NaZn5V5O17(SO4) [P1] by r2SCANh -> atomic volume 12.1 Å³/atom
Ba2BiScO6 [Fm-3m] by r2SCAN -> G 89 GPa, elastic modulus (E) 219 GPa